| Compound | Case | Theory | Remark | Result |
|---|---|---|---|---|
| amorphous gallium zinc oxide with an atomic Ga:Zn ratio of 1:5 | O atom (of a hydroxyl; neighbours Zn at 2.01 Å (which has 4 O), Zn at 2.01 Å (4 O), Zn at 2.04 Å (4 O); H at 0.977 Å; 0.98 Å from the defect) at interstitial H (charge +1; as a hydroxyl; nearest metals Zn at 2.4 Å, Zn at 2.5 Å, Zn at 2.6 Å, Zn at 2.6 Å and Ga at 2.8 Å) | LAK on r2SCAN geometries | such values missed their lab check; a learned potential made the glass | quadrupole coupling C_Q of ¹⁷O -5.87 MHz; field-gradient asymmetry η 0.19 |
| amorphous phase of In-Ga-Zn-O with 2:3:1 cation stoichiometry | O atom (bonded to 3 Ga; 3.21 Å from the defect) at interstitial H (charge -1; as H on metal; nearest metals Zn at 1.6 Å, Ga at 1.7 Å, Ga at 3.2 Å, Ga at 3.5 Å and Zn at 3.6 Å) | HSE06 on r2SCAN geometries | such values missed their lab check; a learned potential made the glass; usually not the lowest form at this charge | quadrupole coupling C_Q of ¹⁷O 6.42 MHz |
| amorphous phase of In-Ga-Zn-O with 1:1:2 cation stoichiometry | O atom (bonded to 2 In and 1 Ga; 3.57 Å from the defect) at an O vacancy (charge +2; the missing O was bonded to 2 In and 2 Zn; nearest metals Zn at 1.8 Å, In at 2.3 Å, In at 2.3 Å, Zn at 2.8 Å and Ga at 3.3 Å) | HSE06 on r2SCAN geometries | such values missed their lab check; a learned potential made the glass | quadrupole coupling C_Q of ¹⁷O -3.46 MHz |
| amorphous In-Ga-Zn oxide (In:Ga:Zn = 1:1:4) | O atom (bonded to 1 In and 3 Zn; 3.95 Å from the defect) at interstitial H (charge -1; as a hydroxyl; nearest metals Zn at 2.4 Å, Ga at 2.6 Å, Zn at 2.6 Å, Ga at 2.7 Å and Zn at 2.8 Å) | LAK on r2SCAN geometries | such values missed their lab check; a learned potential made the glass; the structure isn't a minimum in HSE06; it may ionize in a larger cell; metals trap two of the electrons, and in HSE06 such forms are almost never as stable as charge +1; includes a lasting rearrangement of the glass | quadrupole coupling C_Q of ¹⁷O -2.08 MHz |
| amorphous indium zinc oxide with an atomic In:Zn ratio of 1:5 | O atom (bonded to 1 In and 3 Zn at 1.88 to 2.15 Å), defect-free quenched configuration #6 | LAK on r2SCAN geometries | such values missed their lab check; a learned potential made the glass | quadrupole coupling C_Q of ¹⁷O 2.10 MHz |
| amorphous phase of In-Ga-Zn-O with 1:3:6 cation stoichiometry | O atom (bonded to 1 Ga and 2 Zn; to 1 Ga and 3 Zn without the defect; 3.13 Å from the defect) at interstitial H (charge +1; as a hydroxyl; nearest metals Zn at 2.3 Å, Zn at 2.4 Å, Zn at 2.5 Å, Zn at 2.6 Å and In at 2.8 Å) | HSE06 on r2SCAN geometries | such values missed their lab check; a learned potential made the glass; includes a lasting rearrangement of the glass; the sign means little, as η is near 1 | quadrupole coupling C_Q of ¹⁷O 4.74 MHz |
| amorphous indium gallium oxide with an atomic In:Ga ratio of 2:1 | O atom (bonded to 1 In and 2 Ga; 2.68 Å from the defect) at interstitial H (charge -1; as H on metal; nearest metals Ga at 1.6 Å, In at 2.3 Å, In at 2.9 Å, In at 3.5 Å and In at 3.6 Å) | HSE06 on r2SCAN geometries | such values missed their lab check; a learned potential made the glass; usually not the lowest form at this charge; includes a lasting rearrangement of the glass | quadrupole coupling C_Q of ¹⁷O 4.94 MHz |
| glassy InGaZnO4 | O atom (bonded to 1 In, 1 Ga and 2 Zn; 3.69 Å from the defect) at interstitial H (charge +1; as a hydroxyl; nearest metals Ga at 2.5 Å, Ga at 2.5 Å, In at 2.8 Å, In at 2.8 Å and Ga at 3.2 Å) | LAK on r2SCAN geometries | such values missed their lab check; a learned potential made the glass; includes a lasting rearrangement of the glass | quadrupole coupling C_Q of ¹⁷O 1.93 MHz |
| amorphous indium zinc oxide with an atomic In:Zn ratio of 2:1 | O atom (bonded to 4 In; 3.10 Å from the defect) at an O vacancy holding one H (charge +1; as H on metal; the missing O was bonded to 4 In; nearest metals In at 1.9 Å, In at 2.1 Å, In at 2.4 Å, In at 2.6 Å and In at 3.3 Å) | HSE06 on r2SCAN geometries | such values missed their lab check; a learned potential made the glass | quadrupole coupling C_Q of ¹⁷O 2.30 MHz |
| amorphous phase of In-Ga-Zn-O with 3:1:1 cation stoichiometry | O atom (bonded to 3 In; 3.28 Å from the defect) at an O vacancy (charge 0; the missing O was bonded to 2 In and 1 Ga; nearest metals In at 1.6 Å, Ga at 1.7 Å, In at 2.2 Å, In at 3.1 Å and Zn at 3.5 Å) | DFT-r2SCAN | such values missed their lab check; a learned potential made the glass | quadrupole coupling C_Q of ¹⁷O 4.21 MHz; field-gradient asymmetry η 0.60 |
| amorphous Ga-Zn oxide (Ga:Zn = 5:1) | O atom (bonded to 3 Ga at 1.86 to 1.96 Å), defect-free, quenched sample 7 | LAK on r2SCAN geometries | such values missed their lab check; a learned potential made the glass | quadrupole coupling C_Q of ¹⁷O 6.55 MHz |
| amorphous indium zinc oxide with an atomic In:Zn ratio of 1:2 | O atom (bonded to 1 In and 3 Zn; to 2 In and 2 Zn without the defect; 1.51 Å from the defect) at an O vacancy (charge +2; the missing O was bonded to 1 In and 3 Zn; nearest metals Zn at 1.9 Å, Zn at 2.3 Å, In at 2.3 Å, Zn at 2.6 Å and Zn at 2.9 Å) | DFT-r2SCAN | such values missed their lab check; a learned potential made the glass; the sign means little, as η is near 1 | quadrupole coupling C_Q of ¹⁷O 3.07 MHz; field-gradient asymmetry η 0.92 |
| amorphous gallium zinc oxide with an atomic Ga:Zn ratio of 1:1 | O atom (bonded to 2 Ga and 1 Zn; 3.39 Å from the defect) at an O vacancy (charge +2; the missing O was bonded to 2 Ga and 1 Zn; nearest metals Ga at 1.6 Å, Ga at 2.0 Å, Zn at 2.0 Å, Zn at 3.0 Å and Zn at 3.4 Å) | HSE06 on r2SCAN geometries | such values missed their lab check; a learned potential made the glass; includes a lasting rearrangement of the glass; the sign means little, as η is near 1 | quadrupole coupling C_Q of ¹⁷O 4.53 MHz |
| amorphous indium zinc oxide with an atomic In:Zn ratio of 5:1 | O atom (bonded to 3 In; 3.42 Å from the defect) at interstitial H (charge +1; as a hydroxyl; nearest metals In at 2.6 Å, In at 2.7 Å, In at 2.8 Å, In at 2.9 Å and In at 3.1 Å) | LAK on r2SCAN geometries | such values missed their lab check; a learned potential made the glass | quadrupole coupling C_Q of ¹⁷O 5.60 MHz |
| amorphous indium gallium oxide with an atomic In:Ga ratio of 1:1 | O atom (bonded to 2 In and 2 Ga; to 1 In and 2 Ga without the defect; 3.08 Å from the defect) at an O vacancy (charge +2; the missing O was bonded to 3 In; nearest metals In at 2.7 Å, In at 2.7 Å, Ga at 2.8 Å, In at 2.9 Å and In at 3.2 Å) | LAK on r2SCAN geometries | such values missed their lab check; a learned potential made the glass | quadrupole coupling C_Q of ¹⁷O 3.57 MHz |
| amorphous In-Zn oxide (In:Zn = 1:3) | O atom (bonded to 2 In and 2 Zn at 1.95 to 2.27 Å), defect-free, quenched sample 6 | LAK on r2SCAN geometries | such values missed their lab check; a learned potential made the glass | quadrupole coupling C_Q of ¹⁷O 2.45 MHz |